Computed values

Crystal; Space group; System; Functional; Remark; Result
4H-silicon carbide; P63mc; P_{C}–V_{C} complex, lowest-energy structure taken separately for each charge; hybrid DFT (HSE06); not checked against measurements; "relaxation volume in charge state +2 with the Fermi level at the valence band maximum 9.8 Å^3; Ω_rel for q = +2 with EF at the conduction-band minimum 10.6 Å^3; formation energy shift per percent of tensile biaxial (001) strain, q = +2, at EF = EV -277 meV/%; minimum ∂E_form/∂ε over orientations, uniaxial tension along [100] with lateral relaxation, charge state +2, Fermi level at Ev -174 meV/%; max. dE_f/dε over orientations (uniaxial stress ∥ [100], tensile ε > 0, q = +2, EF = E_VBM) -12 meV/%"
reaction Si(OH)2(NH2)(OSiH3) + H3PO4 → Si(OH)2(NH2)(OP(O)(OH)2) + SiH3(OH) in aqueous solution; -; solutes in molecular (undissociated) form, 1 M in pure water, implicit solvation only; LC-ωPBE-D3(BJ)/SMD//B3LYP-D4; checked against only a few measurements; free energy of reaction ΔGr (T = 25 °C) -3.6 kJ mol⁻¹
(001)-oriented polar orthorhombic Hf0.5Zr0.5O2 (space group Pca2_1) between short-circuited oxygen-terminated IrO2(100) electrodes; -; 8 cation planes thick, ordered alloy, rutile IrO2 strained to fit the film, abrupt single-domain model, polarization counted from cubic fluorite, polarized from bottom to top, with one O vacancy in the outermost layer at the top interface, one per 79 Å², neutral cell; r²SCAN+rVV10; "not checked against measurements; the film became distorted at an interface"; "uncorrected vacancy formation energy referenced to O2 at 0 K 3.17 eV; number of electrons accepted from the defect by the atoms of the bottom electrode itself, from Bader charge analysis 0.04; electrons transferred from defect to top-electrode atoms (Bader) 0.87"
low-density amorphous InGaZnO4 (5.24 g/cm³); -; "Ga atom (bonded to 4 O; 3.57 Å from the defect) at an O vacancy holding one H (charge +1; as H on metal; the missing O was bonded to 1 Ga and 2 Zn; nearest metals Ga at 1.6 Å, Zn at 2.0 Å, Zn at 2.1 Å, Zn at 3.4 Å and Ga at 3.6 Å)"; DFT (r2SCAN); "not checked against measurements; a learned potential made the glass; without the cell's charged background, about 0.2 eV higher per unit of positive charge; with the core hole its sign may differ"; "initial-state chemical shift of the Ga 1s binding energy from its mean in the defect-free film 0.05 eV; initial-state gallium 1s core-electron binding energy minus that of the same atom without the defect 0.22 eV"
amorphous In2O3; -; "O atom (neighbours In at 2.07 Å (which has 5 O), In at 2.10 Å (5 O), In at 2.15 Å (7 O), In at 2.31 Å (5 O); 2.66 Å from the defect) at interstitial H (charge -1; as H on metal; nearest metals In at 1.9 Å, In at 2.0 Å, In at 2.8 Å, In at 2.8 Å and In at 3.1 Å)"; LAK ΔSCF on r²SCAN geometries; "not checked against measurements; a learned potential made the glass; usually not the lowest form at this charge; includes a lasting rearrangement of the glass; without the cell's charged background, about 0.2 eV higher per unit of positive charge"; core-electron binding energy shift ΔCEBE of O 1s from the O mean in the defect-free film -0.18 eV
amorphous In-Ga-Zn oxide (In:Ga:Zn = 4:2:3); -; "O atom (bonded to 1 In and 1 Ga; to 2 In and 1 Ga without the defect; 2.72 Å from the defect) at interstitial H (charge -1; as H on metal; nearest metals In at 1.7 Å, In at 2.1 Å, Zn at 2.9 Å, Ga at 3.0 Å and In at 3.1 Å)"; DFT (r2SCAN); "such values missed their lab check; a learned potential made the glass; usually not the lowest form at this charge"; "C_Q(¹⁷O) 4.18 MHz; EFG tensor asymmetry 0.75"
gas-phase reaction RhCp(C2H4)2 + H2 → RhH(C2H4)2 + CpH; -; -; ωB97M(2)//PBE0-D3(BJ); "not checked against measurements; far from the other functionals"; ΔH(298 K) of reaction 202.6 kJ mol⁻¹
gas-phase reaction Co(C2H4)(CO)2(NO) → Co(C2H4)(CO)(NO) + CO; -; -; a collision-limit estimate on r²SCAN-D4//PBE0-D3(BJ); "not checked against measurements; the functionals disagree widely; the program warned about an electronic state"; "log10 of an upper bound on the high-pressure rate constant in s⁻¹ at 200 °C 1.9; log10 of an upper bound on the high-pressure rate constant in s⁻¹ at 300 °C 4.7; log10 of an upper bound on the high-pressure rate constant in s⁻¹ at 400 °C 6.6"
reaction TiCpCl2* → TiCpCl* + Cl* on Al-terminated γ-TiAl(110); -; -; RPBE//rev-vdW-DF2; "this method puts whole depositions too far uphill; may include the slab's own magnetism"; energy of reaction with all species adsorbed separately 0.11 eV
O vacancy with added H near the amorphous HfO2/amorphous In3GaZn2O8 interface; -; 0.5 Å from interface 2 on the amorphous In3GaZn2O8 side; HISS; "one site in one model; not checked against measurements"; hydrogen binding energy (positive when bound, relative to the free atom) for a charge-conserving reaction at q = +1 3.41 eV
Pd2Si; P-62m; N trapped at a vacancy of Si, the lowest of the inequivalent Si sites, N next to 1 Si and 3 Pd, host Si displaced off the lattice sites, including the vacancy's formation, N taken from NH3 with release of H2, removed Si referred to the pure element; RPBE on rescaled r²SCAN geometries; "not checked against measurements; the whole cell distorts, so it may depend much on the cell's size"; "heat of solution without zero-point correction 4.71 eV; solution energy E_sol with r²SCAN ZPE 4.28 eV"
e + FeCl(CO)2 → CO + FeCl(CO)+ + 2e (dissociative ionization, gas phase); -; -; r²SCAN-D4//ωB97X-D3(BJ); "not checked against measurements; a ground state's spin is unsure"; reaction threshold energy from thermochemistry at 0 K 9.63 eV
titanium monosilicide (TiSi); Pnma; isolated [100] wire in vacuum, 0.42 nm in diameter,, wire stoichiometry Ti3Si3, 6 atoms in the 1D unit cell; DFT (r2SCAN); "partly reconstructed from the ideal cut; magnetic here, unlike the bulk, perhaps spuriously"; "average relaxation-induced bond strain with respect to the ideal as-cut geometry -3.9 %; greatest width of the nanowire between atomic centres 3.0 Å"
RhF4* → RhF3* + F* on Al/Rh-terminated RhAl(110); -; -; RPBE//rev-vdW-DF2; this method puts whole depositions too far uphill; energy of reaction with all species adsorbed separately 0.25 eV
otherwise adsorbate-free Si(001)-(2×1); -; reaction H* + Cl* → HCl(g) (recombinative desorption) at the two atoms of one dimer (Si-H and Ge-Cl), slab model with a 2.36 nm² lateral cell; rev-vdW-DF2//r²SCAN+rVV10; not checked against measurements; reaction energy with products at infinite separation 2.02 eV
an O vacancy with added H near the interface of amorphous Al2O3 on amorphous InGaZn4O7; -; 0.1 Å into the amorphous Al2O3 from interface 1; hybrid DFT (HSE06); one site in one model; "net spin polarization N↑ − N↓ in charge state +1 0.00 μB; shortest bond distance from the H atom, to a neighbouring Zn, charge state +1 1.765 Å; intrinsic atomic orbital (IAO) partial charge of H in charge state +1 -0.40 e"